compound; case; functional; minimum P-Ni internuclear distance [Å]; minimum P-Al internuclear distance [Å]; Bader charge qB of the P impurity [e]; grain boundary expansion relative to the clean boundary, measured along the boundary normal [Å]
P substituting for Ni at the Σ3 (111)[1-10] symmetric tilt grain boundary in CsCl-type NiAl; solute coverage 3.52 atoms/nm²; DFT-r2SCAN; 2.14; 2.42; -1.79; 0.12